Calculated properties

compound & symmetry & measured & functional & result \\
\hline
MgZrSb & P4/nmm, #129 & - & SevenNet-0 (machine-learned potential) & shear modulus (Hill average) 12.35 GPa; Young's modulus (Hill average) 34.22 GPa; elastic constant C11 54.39 GPa; elastic constant C12 34.59 GPa; elastic constant C13 54.91 GPa; elastic constant C33 117.8 GPa \\
YRh2GaSi & P4/nmm & - & PET-OMat-S (machine-learned potential) & shear modulus (Hill average) 38.60 GPa; Young's modulus (Hill average) 106.0 GPa; elastic constant C11 177.8 GPa; elastic constant C12 112.7 GPa; elastic constant C13 124.0 GPa; elastic constant C33 178.5 GPa \\
Sr4AgAu3Bi4 & P-43m & - & SevenNet-l3i5 (machine-learned potential) & shear modulus (Hill average) 4.36 GPa; Young's modulus (Hill average) 12.67 GPa; highest zone-centre vibration of the computed cell 115.6 cm⁻¹; energy of mixing from SrAuBi and SrAgBi in the F-43m structure -7.810 meV/atom; Poisson's ratio (Hill average) 0.453; longitudinal speed of sound in a polycrystal 2.464 km/s \\
AuCu$_{3}$ & Pmmm, #47 & AuCu3 (Pm-3m): Debye temperature = 284 K; AuCu3 (fcc, Fm-3m): Young's modulus = 114.74 GPa (polycrystal) & EAM (force field) & shear modulus (Hill average) 51.88 GPa; Young's modulus (Hill average) 143.2 GPa; Poisson's ratio (Hill average) 0.380; longitudinal speed of sound in a polycrystal 4.618 km/s; transverse speed of sound in a polycrystal 2.034 km/s; elastic Debye temperature 292.0 K \\
magnesium tantalate (MgTa$_{2}$O$_{6}$) & C2/m, #12 & - & PET-OMAD-S (machine-learned potential) & shear modulus (Hill average) 45.44 GPa; Young's modulus (Hill average) 120.3 GPa; highest zone-centre vibration of the computed cell 855.1 cm⁻¹; Poisson's ratio (Hill average) 0.324; longitudinal speed of sound in a polycrystal 4.922 km/s; transverse speed of sound in a polycrystal 2.511 km/s \\
Ca2MnRe3O16 & Cm & - & PET-OMAD-S+D3(BJ) (machine-learned potential) & shear modulus (Hill average) 14.71 GPa; Young's modulus (Hill average) 36.43 GPa; highest zone-centre vibration of the computed cell 1020 cm⁻¹; energy of mixing from CaMn2O8 and CaRe2O8 in the P-3m1 structure 1.524 meV/atom; Poisson's ratio (Hill average) 0.238; longitudinal speed of sound in a polycrystal 2.990 km/s \\
CoTeBr & R3m, #160 & - & r2SCAN+rVV10 & shear modulus (Hill average) 19.44 GPa; Young's modulus (Hill average) 49.07 GPa; elastic constant C11 116.3 GPa; elastic constant C12 36.73 GPa; elastic constant C13 10.76 GPa; elastic constant C33 31.43 GPa \\
Ca$_{4}$Pt$_{3}$ & R-3m, #166 & - & MACE-MPA-0 (machine-learned potential) & shear modulus (Hill average) 26.80 GPa; Young's modulus (Hill average) 69.46 GPa; elastic constant C11 91.24 GPa; elastic constant C12 41.30 GPa; elastic constant C13 38.88 GPa; elastic constant C33 89.58 GPa \\